Computed values

InP(110) surface carrying 1.4 adsorbed nitrogen atoms per nm², with no adsorbates beforehand, cell area 1.47 nm² / r²SCAN+rVV10 (remark: a rebuilt layer, which a real surface needn't reach; from a provisional projection; this coverage is unstable against its neighbours, or a lower structure was missed) / baseline mean ICOHP per surviving In–P back bond, prior to modification, surface In that goes on to bond 1 added N: -4.61 eV / mean ICOHP of the intact In–P back bonds after modification, for surface In bonded to 1 added N: -4.75 eV
pristine Al(111), ordered monolayer of the amine C12H27N (R-NH2 → RNH2*, R = dodecyl), 4.15 molecules/nm², 2 per cell / optB88-vdW on rev-vdW-DF2 geometries (remark: this kind of calculation missed its lab check; such changes were mostly too negative; noisy by about 0.05 eV; a thicker slab binds a little more weakly; its size may be too small, as electrons may leak into the layer) / overlayer-induced change in work function ΔW: -2.48 eV
amorphous oxide of Ga and Zn in the atomic ratio 2:1, Zn atom (bonded to 5 O; 3.71 Å from the defect) at an O vacancy (charge 0; the missing O was bonded to 2 Ga and 1 Zn; nearest metals Ga at 1.4 Å, Ga at 1.6 Å, Zn at 2.4 Å, Ga at 3.1 Å and Ga at 3.3 Å) / r²SCAN (remark: not checked against measurements; a learned potential made the glass; with the core hole its sign may differ) / ΔEB(Zn 1s, initial state) with respect to the pristine-film Zn average: 0.17 eV / initial-state ΔBE(Zn 1s) vs. the same atom without the defect: -0.10 eV
the gas-phase ion-pair formation e⁻ + InMe(NMe2) → InMe⁻ + NMe2⁺ (rearranged) + e⁻ / CCSD(T)//ωB97X-D3(BJ) (remark: not checked against measurements) / thermodynamic energy threshold E_thr at 0 K: 6.66 eV
pristine Ir(111), Ti atom (bonded to 4 O) of intact adsorbed Ti(OiPr)4, 0.63 nm⁻² coverage / RPBE ΔSCF on r²SCAN+rVV10 geometries (remark: its lab check passed, but had no case like this; its calibration, in a metal, may not carry over; less sure for a transition metal in a compound) / Ti 2p3/2 BE (vs. EF, one-point calibration to experiment): 456.01 eV
m-hafnium oxide, F dopant on an O site neighboring a Lu dopant on a Hf site (FO–LuHf), charge -1, spin 1/2, on the O site with 3 Hf at a mean 2.08 Å, about C1 symmetry, nucleus: Hf with 7 O at 2.05 to 2.24 Å, 3.38 Å from the atom with the most spin / HSE (remark: hardly checked against measurements for such a metal; the orbital term is left out, and may be large; the isotropic part lacks core polarization) / isotropic hyperfine coupling constant of ¹⁷⁷Hf: 19.0 MHz / dipolar ¹⁷⁷Hf hyperfine coupling constant T (A∥ = a_iso + 2T): -0.96 MHz
wurtzite GaN [P63mc], Ni on Ga's site, charge -1, 2 unpaired electrons, no free-carrier scattering, 1e20 defects/cm³ / PBEsol (partly with r²SCAN force constants) + T-matrix and Boltzmann transport (remark: the same calculation in r2SCAN missed its lab check on dopants that give free carriers; the defect's scattering is probably a little low; leaves out scattering by the defect's spin or reorientation; from a small supercell, whose images affect the defect strongly; sensitive to a small gap between the defect's levels) / mean defect scattering rate of 1 THz phonons: 0.32 ns⁻¹ / mean defect scattering rate of 1.5 THz phonons: 1.8 ns⁻¹ / mean defect scattering rate of 2 THz phonons: 7.5 ns⁻¹ / mean defect scattering rate of 3 THz phonons: 68 ns⁻¹ / mean defect scattering rate of 4 THz phonons: 62 ns⁻¹ / mean defect scattering rate of 6 THz phonons: 39 ns⁻¹
bare θ-TaN(0001), ending in Ta, surface Ta atom (bonded to 3 N, and to O of the adsorbate; level with the adsorbate-free surface's top heavy atom) beside reacted EtOH (split into C2H5O (on Ta) and H (on Ta)), 1.12 nm⁻² coverage / PBEsol ΔSCF on r²SCAN+rVV10 geometries (remark: its lab check passed, but had no case like this; the surface is metastable, as it has a lower form; other products may be lower) / binding energy offset of the tantalum 4f7/2 photoemission peak from the substrate's own peak: -0.45 eV
N_O defect near the interface between amorphous HfO2 and the amorphous InGaZn4O7 beneath it, 6.7 Å from interface 1 on the amorphous InGaZn4O7 side / HSE (remark: one site in one model; a metastable level; the glass itself may hold the carrier; includes a wider rearrangement of the stack; an unsure charge correction; its depth differs with its charge; this method missed its lab check) / (+5/+4) charge transition level above the VBM of amorphous InGaZn4O7: 2.00 eV
TS(RhCl(PF3) + HF → RhHClF(PF3), gas-phase oxidative addition), triplet pathway / ωB97X-D3(BJ) / absolute value of the imaginary frequency: 990 cm-1 / sum of Hirshfeld atomic charges Σq over the fragment from reactant 1: 0.22 e / integrated spin density on the atoms of reactant 1: 1.88
F-doped Zn2SnO4 (P4122), 3.12% F_O, 1.5×10²¹ cm⁻³, periodic array of neutral dopants, site beside 3 Zn and 1 Sn, at the undoped r2SCAN lattice, site symmetry 1, no SOC / TASK on r²SCAN geometries (remark: the same calculation in HSE06 missed its lab check; another form is close in energy, and other methods may prefer it) / Fermi level with the valence band maximum set to zero: 4.059 eV / energy upshift ΔE of the fundamental absorption edge: 1.165 eV / conduction-electron optical mass m_opt: 0.492 m_e / ħω_p: 2.08 eV
Si-Ge bond breaking by H2O, with assistance from NH3, in the water-solvated SiH(GeH3)(OH)-GeH3 cluster model of SiGe, 1 M etchant, 3 more waters treated explicitly, associative channel / r²SCAN-D4/SMD//B3LYP-D4 (remark: this method missed its lab check; in ωB97M-V/SMD it lies below a neighboring minimum, so is no barrier from that side) / ΔG‡(TS2) with respect to the separated reactants for Si–Ge bond scission at 25 °C: 36.2 kJ/mol